Q: What does DFT-r2SCAN give for Ba2AuInO4 [P4/mmm]?
A: The median of the energy distribution of optical transitions is 7.210 eV.

Task: estimate the HSE06+BSE result for BaHfIrAl [F-43m].
Answer: median of the energy distribution of optical transitions 2.103 eV